DFT results

According to DFT (r2SCAN), Na2AcYTe2S2 in P2/m has a mean electronic relative permittivity of 5.251 and a long-wavelength refractive index (mean over directions) of 2.292. According to mBEEF, KAlSeTe in I212121 (+3.6% uniaxial strain along [010]) has a volume of 33.5 Å³ per atom.